DFT results

Pd13S2 in No. 2 by DFT (r2SCAN) → volume 15 Å^3/atom